Computed values

Q: What does GGA-PBEsol give for rhombohedral MnNi3 (0001) in No. 166 (film 10.1 angstroms in thickness)?
A: The nearest-neighbor distance averaged over all atoms is 2.448 Å, the film thickness t from the outermost nuclear positions is 8.080 Å and the closest atom–atom distance is 2.432 Å.

Q: What does r²SCAN give for SrSO2 in Aea2?
A: The bulk elastic modulus is 60 GPa.

Q: What does PET-OMat-S (machine-learned potential) give for FeCo9 in P-6m2?
A: The G_Hill is 85.72 GPa, the Hill Young's modulus E_H is 211.4 GPa, the elastic tensor component C11 is 269.3 GPa, the elastic tensor component C12 is 101.4 GPa, the elastic tensor component C13 is 46.52 GPa and the elastic tensor component C33 is 264.8 GPa.

Task: estimate the GGA-PBEsol result for Cd2SSe in P3m1.
Answer: calculated band gap 0.6 eV

Task: estimate the DD-r2SCANH result for sulfur-site palladium in monoclinic SO3 in No. 14 (1-in-8 replacement) (remark: doubtful).
Answer: calculated largest E_g near the Fermi energy 4.453 eV

Q: What does r²SCAN give for Cu6Pd2Sn3 in C2/m?
A: The average distance from Pd to its 12 nearest neighbors is 2.758 Å and the average distance from Cu to its 12 nearest neighbors is 2.756 Å.

Q: What does HISS give for the (10-10) surface of Ba2SrAu6 in P6/mmm (14.3 Å film)?
A: The electronic density of states near the Fermi level (within about 0.2 eV) is 0.218 states/eV per atom.

Task: estimate the GGA-PBEsol result for Hg substituting for Au in La3AuGa3Ge2 in P31m (1 in 6).
Answer: electronic density of states near the Fermi level (within about 0.4 eV) 0.475 states/eV per atom